First-principles data

Task: estimate the LDA result for trigonal TaSiC2 (P3m1).
Answer: DOS within ~0.4 eV of EF 0.234 states/eV per atom

Task: estimate the LDA result for a neutral Tl vacancy (site 1 of 2) in Mg3Hf3Tl2 (Amm2) (32-atom cell, from the pure elements).
Answer: ΔEf 2.6 eV

Q: What does PBE give for the (11-20) surface of CuPt-ordered GaAlAs2 (R3m) (16.0 Å film)?
A: The ionization potential is 5.0 eV.

Task: estimate the PBE result for H_O (next to 1 Ge and 2 Sn) in orthorhombic ordered Sn0.5Ge0.5O2 (Cmmm) (1 in 16).
Answer: theoretical maximum bandgap in the neighbourhood of the Fermi energy 1.212 eV and theoretical occupied-unoccupied gap 0.000 eV

Task: estimate the PBE result for rhombohedral ordered Mg0.8Cd0.2S (R3m).
Answer: theoretical band gap 2.3 eV

Q: What does PBEsol give for the rhombohedral Nb4C3 (11-20) surface (R3m) (4.7 Å film)?
A: The DOS within ~0.2 eV of EF is 0.666 states/eV per atom.

Task: estimate the r2SCAN result for Zr_Hf^{0} in monoclinic Hf2ZrGeO8 (P2/m) (24-atom cell).
Answer: theoretical maximum bandgap in the neighbourhood of the Fermi energy 3.154 eV and theoretical occupied-unoccupied gap 3.154 eV

Task: estimate the PBE+D3(BJ) result for trigonal LiTa2S4 (P-3m1).
Answer: lattice constant a 3.315 Å, c lattice constant 12.16 Å, density 7.129 g/cm³, mean nearest-neighbour distance 2.470 Å and average spacing between adjacent layers 12.16 Å